We ran PBEsol on the (11-20) surface of w-BN [P63mc] (8.9 Å film) and found that its ionization energy is 6.7 eV.
We ran PBE on ScAlN$_2$(11$\bar{2}$0) surface [P3m1] (slab thickness = 10.0 Å) and found that its ionization energy is 4.2 eV.
When a freestanding sheet of Sb2SSeTe [No. 160] (1 monolayer) is calculated with HSE06@PBE (remark: doubtful), the ionization energy is 6.0 eV.
We ran HSE06@PBE on a neutral S vacancy in a sheet of GaS (36-atom cell) (remark: doubtful) and found that its ionization energy is 6.2 eV.
When a nanosheet of In$_2$PBr [Pmn2$_1$] (1 ML) is calculated with PBE+D3(BJ), the ionization energy is 5.5 eV.
We ran PBEsol on the (11-20) surface of Pb5S4Se [R-3m] (8.4 Å film) and found that its ionization energy is 4.6 eV.
We ran PBEsol on GeSiC$_2$(11$\bar{2}$0) surface [R3m] (film thickness: 6.3 Å, termination: H) and found that its ionization energy is 4.9 eV.
We ran optB88-vdW on a nanosheet of In$_2$SeS [P3m1] (2 layers thick) and found that its ionization energy is 5.8 eV.